Calculated properties

compound & space group & functional & formation energy referenced to the R3m phases of BeHg$_{3}$S$_{2}$Te$_{2}$ and MgHg$_{3}$S$_{2}$Te$_{2}$ [meV/atom] \\
\hline
monoclinic BeHg$_{9}$Mg$_{2}$S$_{6}$Te$_{6}$ & Cm & PBEsol & -5.412 \\